* the reaction Al(CH3)3I* → Al(CH3)2I* + CH3* on Cu(111): rev-vdW-DF2 (remark: this method puts whole depositions too far uphill; an adsorbate has partly split) reaction energy with each species adsorbed separately -0.33 eV